compound & space group & system & theory & electron work function [eV] & expt. \\
\hline
Sc6SbSe4 & Cmcm & (001) surface & PBEsol & 2.60 & - \\
Hf5Sn3 & P63/mcm & (11-22) surface & r2SCAN+rVV10 & 4.02 & - \\
Bi2In2Te5 & P-3m1 & (0001) surface & r2SCAN+rVV10 & 5.02 & - \\
BaAgZn & P-6m2 & (11-22) surface & r2SCAN & 2.59 & - \\
Pb2 Pd3 Sb1 & Cmc2$_{1}$ & (100) slab & r2SCAN+rVV10 & 4.12 & - \\
Ti4SiC2 & Cmcm & (110) surface & r2SCAN & 3.88 & - \\
V2C & P-3m1 & (01-11) surface & r2SCAN & 4.70 & - \\
Ir6Al2B & Fm-3m & (110) surface & r2SCAN & 4.91 & - \\
N1 Ni2 Sc6 & P2$_{1}$/c & (010) slab, non-spin-polarized & r2SCAN & 2.79 & - \\
Lu1 N3 Zr2 & Immm & (105) slab & r2SCAN & 1.99 & - \\
CaZnSi & P63/mmc & (0001) surface & r2SCAN & 1.55 & - \\
In2 O5 V1 & Pnma & (100) slab & r2SCAN & 4.74 & - \\
In3 Se2 & R$\bar{3}$m & (0001) slab & r2SCAN+rVV10 & 5.51 & - \\
Mn1 Os3 & P6$_{3}$/mmc & (10$\bar{1}$3) slab & r2SCAN & 4.77 & - \\
Fe3Al13 & R3c & (11-20) surface, no spin & r2SCAN & 4.18 & - \\
Al1 Ca2 O4 & I4/mmm & (001) slab & r2SCAN & 4.84 & - \\
Mo2 Nb1 W3 & Imma & (332) slab & r2SCAN & 4.06 & - \\
O-Ti$_{2}$NbAl & - & (001) slab & r2SCAN & 4.43 & - \\
Er3 Nd2 Te6 & C2/m & (131) slab & r2SCAN+rVV10 & 3.26 & - \\
TiTaC2 & P4/mmm & (110) surface & r2SCAN & 3.77 & - \\
C2 Hf1 Nb1 & R$\bar{3}$m & (10$\bar{1}$4) slab & r2SCAN & 3.57 & - \\
hexagonal WSi$_{2}$ & P6$_{2}$22 & (10$\bar{1}$2) slab & r2SCAN & 4.78 & WSi2 (I4/mmm): work function = 4.7 eV (approximate mid-value of reported values) \\
B2 Fe6 Si1 & P$\bar{6}$2m & (10$\bar{1}$1) slab & r2SCAN & 4.05 & - \\
B1 Ir3 Sc1 & Pm$\bar{3}$m & (111) slab & r2SCAN & 5.13 & - \\
Se3 Zr2 & C2/m & (001) slab & r2SCAN & 3.35 & - \\
C2 Ta2 Zr1 & Immm & (011) slab & r2SCAN & 3.86 & - \\
Au2 Pt1 Sn4 & R$\bar{3}$m & (10$\bar{1}$1) slab & r2SCAN+rVV10 & 4.42 & - \\
YCu4Si2 & P42/mnm & (211) surface & r2SCAN & 4.18 & - \\
As1 S2 Sc3 & Immm & (010) slab & r2SCAN & 3.01 & - \\
C2 Hf3 O1 & C2/m & (10$\bar{2}$) slab & r2SCAN & 2.51 & - \\
Lu6 S1 Te2 & P2$_{1}$/c & (102) slab & r2SCAN & 3.41 & - \\
Al2 Mg5 Sr1 & Immm & (121) slab & r2SCAN & 3.72 & - \\